{"formula": "Al1 B3 Mn1 O7", "sg": "Cmme, no. 67", "case": "double counting: following, bands: pbesol, kelvin: 600", "xc": "PBEsol+DMFT at 600 K with no U on the anions, paramagnetic", "PM-state E_gap (DMFT) [eV]": 4.6, "maximum persistent local moment μ_loc (one Cartesian component, paramagnetic DMFT) [Bohr magnetons]": 4.89, "maximum DMFT instantaneous local moment √⟨m_z²⟩ [Bohr magnetons]": 4.90}
{"formula": "Mn11 N20 Si9", "sg": "I-4, no. 82", "xc": "r2SCAN meta-GGA", "E_f [eV atom⁻¹]": -0.98}
{"formula": "Mo3 S7", "sg": "C2, no. 5", "xc": "r2SCAN+rVV10", "V/N [A^3/atom]": 19.4}
{"formula": "Ba2 Sb4 Ti3", "sg": "Ibam, no. 72", "xc": "r2SCAN meta-GGA", "V/N [A^3/atom]": 31.4}